Calculated properties

Crystal, System, Method, Remark, Lowest Co–F Wiberg bond index, max Wiberg BO for Co–F bonds, Wiberg bond index (WBI) of the Co–water bond
aqueous [CoF5(H2O)]²⁻, "octahedral, singlet", ωB97M-V/SMD//B3LYP-D4 with no outer waters, a species may have a lower form, 0.35, 0.40, 0.27